DFT results

Q: What does r²SCAN give for a (112̄0)-oriented Ba₆IrPt surface in R3̄, rhombohedral (7.6 Å thin film)?
A: The specific surface energy is 0.45 J m⁻².

Q: What does PET-OMat-S (machine-learned potential) give for manganese at the vanadium position (Mn_V) in Ta₂VMoC₂ in P3m1, trigonal (1 out of 4)?
A: The substitution energy E_sub is 0.85 eV.

Q: What does vdW-DF2 give for a (110)-cut slab of HgZnS₂ (approximately 8 Å thick, indexed in the ordered unit cell, with Te on the outermost S sites)?
A: The EA is 4.32 eV.

Task: estimate the HSE06 result for HfTiPd₂Cu₂Al₂ in P4̄m2, tetragonal.
Answer: D(E) averaged from about 0.4 eV below to about 0.4 eV above EF 0.314 states/eV per atom

Task: estimate the PBEsol result for aluminum at the gallium position (AlGa) (14-fold site) in YRuGa₃ in Pm3̄m, cubic (1 out of 18).
Answer: substitution energy E_sub 0.26 eV

Q: What does PBEsol give for the (100) surface of CoTi2Si2 in P4/mbm (5.9 Å film)?
A: The D(E) averaged from about 0.2 eV below to about 0.2 eV above EF is 0.791 states/eV per atom.

Task: estimate the r²SCAN result for Ba₄SeSTe₂ in Pmm2, orthorhombic (remark: doubtful).
Answer: conduction-band effective mass 0.41 m_0

Q: What does r²SCAN give for Ag substituting for Zn in Sc4CoZnGa2 in R-3m (1 in 4)?
A: The D(E) averaged from about 0.4 eV below to about 0.4 eV above EF is 0.466 states/eV per atom, the spin polarisation of the electronic states near the Fermi level is -3.11 %, the net spin magnetic moment per cell is 2.931 μ_B and the maximum site-projected spin moment is 1.710 μ_B.

Q: What does HSE06 give for BaRh4O8 in R-3m?
A: The computed largest eigenvalue gap in the neighborhood of the Fermi level is 2.691 eV.

Task: estimate the HISS result for SrCa₄O₅ in C2/m, monoclinic.
Answer: computed minimum direct band gap 6.341 eV and orientationally averaged effective hole mass (harmonic average) 0.878 m_0

Q: What does r²SCAN+rVV10 give for germanium at the arsenic position (GeAs) (site 3 of 4) in InAl₄PAs₄ in R3m, rhombohedral (1 out of 16) (remark: doubtful: the moment doesn't fit the electron count, so bands are partly filled on this k-mesh)?
A: The net spin magnetic moment per cell is 0.541 μ_B and the maximum site-projected spin moment is 0.088 μ_B.

Q: What does BEEF-vdW give for a (100)-oriented LaCoNiP₂ surface in I4̄m2, tetragonal (3.8 Å thin film)?
A: The D(E) averaged from about 0.2 eV below to about 0.2 eV above EF is 0.431 states/eV per atom and the maximum site-projected spin moment is 0.000 μ_B.